ordered Ba0.5Sr0.5Mg2Cu2 [Cmmm, no. 65] by AM05 → computed band gap 0.00 eV
CsCl-type PdIn, -2% biaxial strain in the (111) plane by WC → volume 16.9 Å³ per atom
PtRh2Cu [Cmmm, no. 65] by HSE03 → computed band gap 0.00 eV
ordered Mg0.5Zn0.5Se0.5Te0.5 [R3m, no. 160] by PBEsol+D3(BJ) → volume 26.3 Å³ per atom
HfRhPtMg [I-4m2] by DFT-PBEsol (remark: doubtful) → Drude plasma energy (in the basal plane) 2.555 eV, Drude plasma energy (along c) 7.684 eV, resistivity times mean free path, ρλ (in the basal plane) 46.11 10⁻¹⁶ Ω m²
La4Te2Se2H3F [Cm, no. 8] by hybrid DFT (HSE06) → volume 21.6 Å³ per atom
Hf2TaN2 [R3m, no. 160] by DFT-PBEsol → volume 13.1 Å³ per atom
ordered Ta1.5Nb0.5TiC3 [P3m1, no. 156] by PET-OMAD-S (machine-learned potential) → formation energy -0.80 eV per atom
CaAu5Zn [I-4m2, no. 119], on the lattice of SrAu5Zn by hybrid DFT (HSE06) → computed band gap 0.00 eV
In2Sb [P63/mmc] by DFT (LDA) (remark: doubtful) → density of states within about 0.2 eV of the Fermi level 0.374 states/eV per atom
Ta2MoNi [P4/mmm, no. 123] by MACE-MPA-0 (machine-learned potential) → volume 15.7 Å³ per atom
K3Ag3Bi2 [R-3m, no. 166] by DFT (r2SCAN) → volume 32.1 Å³ per atom
V3Mo2 [R-3m], at 3 GPa by hybrid DFT (HSE06) (remark: without LO-TO splitting) → highest zone-center phonon frequency 289 cm⁻¹
Mg2Pb3S3Se2 [R-3m, no. 166], +2% biaxial strain in the (10-10) plane by HISS (remark: without LO-TO splitting) → highest zone-center phonon frequency 312 cm⁻¹
Au2CuAl [P4/mmm] by LAK → density of states within about 0.2 eV of the Fermi level 0.264 states/eV per atom, mean Fermi velocity 11.41 10⁵ m/s
LiBrF2 [R-3m, no. 166] by DFT-PBEsol → computed band gap 0.64 eV